Formula  Space group  Case  Method  Result
AuGaCl4  #82  -  PBEsol  effective mass of electrons 0.44 m0
Cu2ZnGeTe4  #121  under biaxial strain of +1% in the (110) plane, other dimensions fixed  r2SCAN  average nearest-neighbor distance 2.596 Å; minimum first-shell coordination distance d_min of Te 2.569 Å; longest Te bond length in the first coordination shell 2.689 Å